trigonal BaMgMo2O8 in P-3m1, No. 164 / r²SCAN / shear modulus: 24.4 GPa / Young's modulus (Y): 64.7 GPa / Poisson ratio (ν): 0.32 / mass per unit volume: 3.96 g/cc / bulk modulus of elasticity: 59.5 GPa / A^U: 0.44
tetragonal C4A3$ in I-4, No. 82 / r²SCAN / bulk modulus B0: 76 GPa
orthorhombic NaPtIrO4 in Imma, No. 74 / r²SCAN / cohesive energy with SOC: 4.42 eV/atom
SrAl2Ge2 in P-3m1 / r²SCAN / n(Al 3p) per atom summed over filled states: 1.9 / Al 3p-band center vs. EF (occupied states): -4.59 eV / n(Ge 4s) per atom summed over filled states: 1.4 / Ge 4s-band center vs. EF (occupied states): -8.70 eV / n(Ge 4p) per atom summed over filled states: 3.5 / Ge 4p-band center vs. EF (occupied states): -2.76 eV